First-principles data

Task: estimate the HSE06 result for a neutral Cr monovacancy in CrTi2CN2 (No. 107) (30-atom cell, chemical potentials of the pure elements) (remark: not the ground state; doubtful: it includes the strain energy of another functional's geometry).
Answer: ΔE_f 1.93 eV

Q: What does r²SCAN give for the (010) TiSnO3 surface (No. 11) (5.6 Å slab)?
A: The electron affinity (EA) is 2.91 eV.

Task: estimate the r²SCAN result for a neutral Cl interstitial in MnAgLi2Cl6 (No. 1) (cell size N_atoms = 30).
Answer: maximum host-atom displacement Δr_max 1.920 Å

Task: estimate the BLYP result for the (110) surface of MgHfZrZn (P4mm) (10.9 Å film) (remark: doubtful: it includes the strain energy of another functional's geometry).
Answer: γ_surf 1.21 J m-2

Q: What does HSE06 give for the (010) ZnHgSe2 surface (No. 8) (8.3 Å slab)?
A: The average nearest-neighbour interatomic distance is 2.470 Å, the distance between the top and bottom atomic planes of the slab is 6.842 Å and the closest atom–atom distance is 2.404 Å.

Q: What does PET-MAD-S 1.6 (machine-learned potential) give for W6Nb (No. 12)?
A: The atomic volume is 16.2 Å3/atom.

Q: What does HSE06 give for a film, in (100) orientation, of TaAsO5 (slab thickness of about 10 Å, indexed in the ordered cell, O atoms nearest the surface replaced with Se)?
A: The E_vac − E_VBM is 6.11 eV.

Q: What does GGA-PBEsol give for the (100) In2PtSc surface (No. 139) (4.5 Å slab)?
A: The γ_surf is 1.06 J m-2.